Formula & Case & Theory & Remark & Segregation energy from a substitutional site in bulk Cu (negative if bound) (most stable site) [eV] \\
\hline
phosphorus solute at the Σ11[1$\bar{1}$0](332) symmetrical tilt grain boundary in face-centered cubic copper & 1.20 nm² per solute atom & PBEsol & the same calculation in r2SCAN missed its lab check & -0.54 \\